Q: What does r²SCAN give for Ca4 Ge1 Te5 (I4)?
A: The hole eff. mass (directional harmonic avg.) is 0.729 m_e.

Task: estimate the GGA-PBEsol result for As1 Ge1 Na1 (P63mc) (remark: doubtful: the gap is so narrow that the bands may be inverted).
Answer: hole eff. mass (directional harmonic avg.) 0.358 m_e

Task: estimate the r2SCAN+D3(BJ)+SOC result for Au1 Li1 Mg1 Se2 (Pccm).
Answer: hole eff. mass (directional harmonic avg.) 0.623 m_e

Q: What does GGA-PBEsol give for Li4S3OH4 (Pm)?
A: The hole eff. mass (directional harmonic avg.) is 0.866 m_e and the frequency of the highest optical mode at Γ in the computed cell is 3583 cm⁻¹.

Task: estimate the mBJ result for O8 Pb1 Sr6 (Fm-3m).
Answer: hole eff. mass (directional harmonic avg.) 5.958 m_e

Task: estimate the GGA-PBEsol result for Cd3 Hg1 S1 Te4 Zn1 (Cm) (remark: doubtful: the gap is so narrow that the bands may be inverted).
Answer: hole eff. mass (directional harmonic avg.) 0.075 m_e

Task: estimate the OFR2 result for As1 La1 O6 Pt1 (P312).
Answer: hole eff. mass (directional harmonic avg.) 2.544 m_e

Task: estimate the vdW-DF2 result for Cl3 Ge1 Na1 (R3c).
Answer: hole eff. mass (directional harmonic avg.) 0.685 m_e

Q: What does BEEF-vdW give for As1 Au1 Ba2 (R-3m) (remark: doubtful)?
A: The hole eff. mass (directional harmonic avg.) is 1.292 m_e.

Q: What does r²SCAN give for La2 Mn2 O3 S2 (I4/mmm) (remark: doubtful)?
A: The hole eff. mass (directional harmonic avg.) is 2.291 m_e.

Q: What does r2SCAN+rVV10 give for Cl4 Mo1 O1 Tl1 (C2)?
A: The hole eff. mass (directional harmonic avg.) is 1.087 m_e and the maximum atom-resolved spin moment is 0.466 Bohr magnetons.

Task: estimate the LDA result for Bi2GeSb2Te7 (P-3m1).
Answer: hole eff. mass (directional harmonic avg.) 0.114 m_e